DFT results

compound; symmetry; system; functional; remark; specific surface energy [J/m2]; measured
baddeleyite-type TiO2(010); P21/c; 9.7 Å film; DFT (PBEsol); -; 2.2; TiO2 (rutile, P42/mnm): mean surface energy = 2.2 J/m² (calorimetry)
SnO2(0001); P3221; 8.5 Å film; SCAN; doubtful: it includes the strain energy of another functional's geometry; 0.4; -
Sc2Al(11-20); P63/mmc; 4.9 Å film; CHGNet 0.3.0 (machine-learned potential); -; 0.8; -
Ni2Cu3(001); C2/m; 12.0 Å film; PET-OMat-S (machine-learned potential); -; 2.4; -